[r2SCAN meta-GGA] amorphous InGaZnO₄, O atom (bonded to 2 In and 2 Zn; 2.81 Å from the defect) at interstitial H (charge +1; as a hydroxyl; nearest metals Zn at 2.2 Å, Zn at 2.4 Å, Zn at 2.7 Å, In at 2.7 Å and In at 2.9 Å) (remark: such values missed their lab check; a learned potential made the glass): quadrupole coupling C_Q of ¹⁷O = -2.42 MHz, field-gradient asymmetry η = 0.61
[r2SCAN+rVV10] methylated amorphous SiO2 (a model of SiOCH), with 2.8 Si-CH3 and 1.4 OH per nm², reaction O-[C3H9Si]* + Ru(dmpd)2 → O-Ru(dmpd)* + [C3H9Si]dmpd (Ru(dmpd)2 = bis(2,4-dimethylpentadienyl)ruthenium) at a full inhibitor layer of (dimethylamino)trimethylsilane (bound by SiMe3(NMe2) + H* → SiC3H9* + C2H7N; 0.7 per nm²), 1.45 nm² cell (remark: not checked against measurements; from a constrained structure, not a true saddle; one patch of a glass that a learned potential made; the slab may have a lower form): transition-state energy (relative to the separated reactants) = 2.26 eV, activation barrier (from the adsorbed state) = 2.92 eV